Formula & System & Functional & Remark & Result \\
\hline
Co/Si-terminated CoSi$_2$(110) with one Si atom 3.8 Å below the surface replaced by Ru & - & r²SCAN+rVV10 on rescaled rev-vdW-DF2 geometries & the same calculation in rev-vdW-DF2 missed its lab check on pure metals & substitution energy (Ru taken from solid Ru, Si returned to solid Si) 0.92 eV \\
C in place of one Al atom 4.1 Å below the Al/Co-terminated CoAl(110) surface & C relaxes off the site & r²SCAN+rVV10 on rescaled rev-vdW-DF2 geometries & the same calculation in rev-vdW-DF2 missed its lab check on pure metals; the slab may have a lower magnetic state & substitution energy (C taken from gaseous CH4 minus 2 H2, Al returned to solid Al) 5.51 eV \\
Si-terminated MnP-type RhSi(011) with one Si atom replaced by I at a depth of 1.4 Å & lattice parameters b < a < c & r²SCAN+rVV10 on rescaled rev-vdW-DF2 geometries & the same calculation in rev-vdW-DF2 missed its lab check on pure metals; metastable, as the impurity lies over 1 eV lower away from the site & substitution energy (I taken from gaseous HI minus ½ H2, Si returned to solid Si) 3.01 eV \\
F_Mo in MoSi$_2$(112) (tetragonal, Si-terminated, site depth 3.1 Å) & optimized geometry has F off its nominal site & RPBE on rescaled rev-vdW-DF2 geometries & the same calculation in rev-vdW-DF2 missed its lab check on pure metals & substitution energy (F taken from gaseous HF minus ½ H2, Mo returned to solid Mo) 3.86 eV; segregation energy (from the like site 5.0 Å deep, negative if this site is favored) -0.75 eV \\
Al-terminated θ-CuAl$_2$(001) surface with one Al atom at 2.3 Å depth replaced by Cu & - & r²SCAN+rVV10 on rescaled rev-vdW-DF2 geometries & the same calculation in rev-vdW-DF2 missed its lab check on pure metals & substitution energy (Cu taken from solid Cu, Al returned to solid Al) 0.29 eV; segregation energy (from the like site 4.7 Å deep, negative if this site is favored) -0.05 eV \\
Ge in place of one Ru atom 4.6 Å below the Ru(10-10) surface & - & r²SCAN+rVV10 on rescaled rev-vdW-DF2 geometries & the same calculation in rev-vdW-DF2 missed its lab check on pure metals & substitution energy (Ge taken from solid Ge, Ru returned to solid Ru) 0.25 eV \\
one As-for-Sc substitution 2.6 Å deep in ScSi(010) with Sc termination & axes c < a < b & rev-vdW-DF2 & this method missed its lab check on pure metals & substitution energy (As taken from gaseous AsH3 minus 3/2 H2, Sc returned to solid Sc) 1.91 eV; segregation energy (from the like site 4.8 Å deep, negative if this site is favored) -0.18 eV \\
Ge_Si defect 4.6 Å beneath the Si/Ti-terminated (131) surface of C54 TiSi$_2$ & c > b > a cell setting & BEEF-vdW on rescaled rev-vdW-DF2 geometries & the same calculation in rev-vdW-DF2 missed its lab check on pure metals & substitution energy (Ge taken from solid Ge, Si returned to solid Si) 0.38 eV \\